Computed values

[DFT-r2SCAN] amorphous InGaZnO4 of low density (5.53 g/cm³), O atom (bonded to 1 In, 1 Ga and 2 Zn; 2.92 Å from the defect) at an O vacancy holding one H (charge -1; as H on metal; the missing O was bonded to 3 In and 1 Zn; nearest metals In at 1.7 Å, Zn at 2.0 Å, In at 2.5 Å, In at 2.7 Å and In at 2.8 Å) (remark: not checked against measurements; a learned potential made the glass; it may ionize in a larger cell; metals trap two of the electrons, and in HSE06 such forms are almost never as stable as charge +1; without the cell's charged background, about 0.2 eV higher per unit of positive charge; with the core hole its sign may differ): ΔEB(O 1s, initial state) with respect to the pristine-film O average = 0.04 eV, initial-state contribution to the O 1s binding energy shift, referenced to the same atom with no defect present = 0.03 eV